Computed values

1. In4NPAs2 [Cm], (010) surface, 4.1 Å film: r²SCAN (remark: doubtful: it includes the strain energy of another functional's geometry) specific surface energy 0.47 J/m^2
2. NiPtSi₂ [No. 26], (010)-oriented surface, 5.8 Å slab: PBEsol E_vac − E_F 4.79 eV
3. HgK₄P₂ [No. 166], barium-on-potassium substitution (9-fold site), 25% Ba-doped, under +0.8% (0001) epitaxial strain: LAK (remark: doubtful: the moment doesn't fit the electron count, so bands are partly filled on this k-mesh) calculated largest energy gap near the Fermi level 0.921 eV, calculated ε(lowest unoccupied) − ε(highest occupied) 0.000 eV
4. FeCo [No. 65], (010)-oriented surface, 8.0 Å slab: PBEsol specific surface energy 2.64 J/m^2